DFT results

When rhombohedral Cd4HgSSe4 (R3m) ((0001) biaxial strain, ε∥ = +1.6%, ε⊥ = 0) is calculated with DFT-HSE06, the lowest zone-center optical phonon frequency (negative if imaginary) is 23.14 cm-1.
When monoclinic germanium ditelluride (P21/c) is calculated with r²SCAN+D3(BJ), the lowest zone-center optical phonon frequency (negative if imaginary) is 25.43 cm-1.
We ran DFT-r2SCAN on GaAl4PAs4 (Imm2) (at 3 GPa) and found that its lowest zone-center optical phonon frequency (negative if imaginary) is 78.64 cm-1, its mean clamped-ion dielectric constant is 8.390 and its static refractive index n(0) averaged over directions is 2.897.
We ran DFT-HSE06 on tetragonal Zn4S3Se (P-4m2) and found that its lowest zone-center optical phonon frequency (negative if imaginary) is 68.57 cm-1.
We ran DFT-PBEsol on tetragonal TaNi6Sn (P4/mmm) ((110) biaxial strain, ε = -2%) and found that its lowest zone-center optical phonon frequency (negative if imaginary) is 123.7 cm-1.
When monoclinic TiNb5 (C2/m) is calculated with DFT-HSE06, the lowest zone-center optical phonon frequency (negative if imaginary) is 108.8 cm-1.
We ran DFT-HSE06 on trigonal Zn2SeTe (P3m1) and found that its lowest zone-center optical phonon frequency (negative if imaginary) is 28.77 cm-1.
We ran SevenNet-l3i5 (machine-learned potential) on cubic AuAl (P213) (at the lattice parameters of PdAl) and found that its lowest zone-center optical phonon frequency (negative if imaginary) is 72.20 cm-1.